Simulation summary

Compound & Space group & Theory & Volume [Å^3/atom] \\
\hline
Pd8AuIn2 & #12 & r²SCAN & 16.0 \\
HgZn2S3 & #44 & HSE & 21.8 \\